Calculated properties

At the r2SCAN+rVV10 level, In-doped wurtzite Al0.83Sc0.17N with In on 2.08% of cation sites (0 GPa, Al39Sc8InN48 quasirandom supercell, single configuration) (remark: not checked against measurements) shows an a-axis lattice parameter of 3.185 Å and a c-axis lattice constant of 5.026 Å.